DFT results

Q: What does r2SCAN+rVV10 give for LiAgI2 [P-4m2]?
A: The volume is 33.3 Å³/atom.

Q: What does optB86b-vdW give for AgNbO2F2 [Pc]?
A: The net magnetic moment is 0.00 μB/atom.

Q: What does the Bethe-Salpeter equation (on r2SCAN's bands) give for MgSnF4 [C2/c]?
A: The binding energy of the lowest singlet exciton by the Bethe-Salpeter equation is 1.091 eV, the height of the first bright exciton above the lowest singlet is 0.000 meV, the total oscillator strength of the first bright exciton is 5.31 per nm³, the best-polarised oscillator strength of the first bright exciton is 15.9 per nm³ and the height of the lowest singlet exciton above the lowest triplet is 750.0 meV.

Task: estimate the DFT (r2SCAN) result for rhombohedral LaGaO3 [R-3c].
Answer: formation energy -2.96 eV/atom

Q: What does hybrid DFT (HSE06) give for SrCu2GeS4 [P3221]?
A: The calculated band gap is 2.50 eV.
In experiments on SrCu2GeS4 (trigonal), the band gap is 2.8 eV.

Q: What does DFT (r2SCAN) give for Ti2V2BeC4 [P3m1]?
A: The volume is 9.1 Å³/atom.

Q: What does r2SCAN+rVV10 give for PdNbSbO5 [Pm]?
A: The density is 5.72 g/cm³, the energy above competing phases is 186 meV/atom and the cohesive energy is 5.29 eV/atom.

Task: estimate the DFT (r2SCAN) result for NaAlBrCl3 [Cm].
Answer: electronic permittivity 2.59